formula; symmetry; theory; formation energy [eV/atom]
CsCuSe; P6_3/mmc, hexagonal; optB86b-vdW; -0.71